Task: estimate the MN12-L result for AlSbSi in #164.
Answer: calculated minimum direct band gap 0.812 eV

Task: estimate the PBEsol result for LaNi2Sb2 in #139.
Answer: cell volume per atom 20.0 Å³/atom